DFT results

Formula; Space group; Case; Functional; Remark; Result
low quartz (SiO2); -; carbon-for-oxygen substitution paired with sodium at an interstitial site, charge 0, spin 1/2, about C1 symmetry, nucleus: Si with 3 O at 1.60 to 1.65 Å and 1 C at 1.85 Å, part of the defect, 1.85 Å from the atom with the most spin; hybrid DFT (HSE06); -; "atomic spin population (Voronoi partitioning) 0.015 electrons; s-projected spin magnetization within the atom's PAW sphere -0.005 electrons; PAW-sphere p spin population of the atom -0.005 electrons; d-orbital spin population in the atom's PAW sphere 0.007 electrons"
bcc Mo symmetric tilt Σ9 (114)/[1-10] GB with Y solute; -; one solute atom per 0.84 nm²; RPBE; only its sign in r2SCAN was checked against measurements; free-surface minus interface segregation energy per solute atom (Rice-Wang, negative = embrittling), with the most stable site on either fracture surface -0.61 eV
cubic As1 B1; F-43m; in compression along [111], other stresses relaxed; DFT (r2SCAN); -; "d(B–As) of the most stretched bond at compressive strain εc = 22% 2.068 Å; d(B–As) of the most stretched bond at compressive strain εc = 23.1% 2.080 Å; d(B–As) of the most stretched bond at compressive strain εc = 23.6% 2.085 Å; d(B–As) of the most stretched bond at compressive strain εc = 24% 2.091 Å; d(B–As) of the most stretched bond at compressive strain εc = 24.5% 2.098 Å; d(B–As) of the most stretched bond at compressive strain εc = 25% 2.106 Å"
c-Si; -; substitutional platinum paired with lithium at an interstitial site, charge +1, C3v symmetry; DFT (r2SCAN); the ground state's spin is unsure; "mean Li–Si distance over 3 neighbors of the defect Li atom in a 64-site cell with one k-point 2.429 Å; net spin magnetic moment 0 μ_B"
clean Ge(001)-(2×1); -; "reaction AsH3(g) → AsH2* + H* (dissociative adsorption; AsH2 goes to the B atom and H to the Ge atom) at the two atoms of one dimer (bare Ge and bare B), 2.56 nm² cell"; r2SCAN+rVV10; -; "ΔZPE‡ (transition state minus adsorbed state) -0.13 eV; ZPE correction to the transition state energy, referenced to the separated reactants -0.03 eV; ZPE shift of the initial-state adsorption energy (before reaction) 0.09 eV; ΔE_ZPE of the product state, referenced to the separated reactants 0.05 eV"
clean GaP(110) surface; -; "reaction As(CH3)3(g) → As(CH3)2* + CH3* (dissociative adsorption; As(CH3)2 goes to the P atom and CH3 to the Ga atom) at two bonded surface atoms (bare Ga and bare P), 1.25 nm² cell"; rev-vdW-DF2//r2SCAN+rVV10; "r2SCAN+rVV10 missed its lab check on barriers; a higher saddle may lie on the way"; "energy barrier relative to the adsorbed reactants 2.32 eV; ΔETS (vs. separated reactants) 1.23 eV; backward energy barrier 2.36 eV"
the aqueous cleavage of the Si-O bond of Si(OSiH3)(OH)2-OSiH3 (a cluster model of SiO2) by H3PO4; -; 2 further explicit waters, etchant at 1 mol/L, associative path; ωB97M-V/SMD//B3LYP-D4; this method missed its lab check; "activation free energy at 25 °C (largest rise from the reactants or any earlier minimum) 67.4 kJ/mol; log10 of the per-bond transition state theory rate in s⁻¹ at 25 °C in 1 M etchant 1.0; log k2 (Eyring, per bond, k2 in M⁻¹ s⁻¹, 25 °C, infinite dilution) 1.0"
alpha-GaN; -; niobium-for-gallium substitution, in its lowest form at each charge; DFT (r2SCAN); not checked against measurements; "relaxation volume in charge state +2 with the Fermi level at the valence band maximum 7.1 Å3; ΔV_rel (q = +2, EF = EC) 18.5 Å3; strain derivative of the defect formation energy, dE_f/dε, for biaxial tension in the (001) plane, q = +2, EF at the VBM -221 meV/%; formation energy change per unit tensile strain under [100] uniaxial stress, q = +2, EF at the valence band maximum -75 meV/%"